Q: What does HSE06 give for LiSi2As3 in Cc?
A: The calculated minimum direct band gap is 1.45 eV.